Simulation summary

optPBE-vdW run on Al7P2As5 (Cm), neutral As vacancy (site 3 of 5), 42-atom cell finished: M_tot per cell = 0.997 μB, maximum site-projected spin moment = 0.046 μB
rVV10 run on ThNAt (P4/nmm), Ge atom occupying a N lattice site, substitution level 1/8 finished: M_tot per cell = 1 μB, maximum site-projected spin moment = 0.288 μB